Simulation summary

compound; space group; system; functional; result
Ni4Cu3Al; I4/mmm; (100) surface, 7.2 Å film; DFT-HSE06; calculated band gap E_g 0.0 eV
CdAl2SnO6; R3, no. 146; Al_Sn (q = 0), 40 atoms/cell; DFT-PBEsol; "cell spin magnetic moment 0.988 μB; maximum local spin moment 0.075 μB"